DFT results

At the r²SCAN level, Sc2WMoC3 (Cm) shows a CIELAB lightness L* of 73, a CIELAB a* (+ red, − green) of -1, a CIELAB b* (+ yellow, − blue) of 7 and a metric chroma C*ab of 7.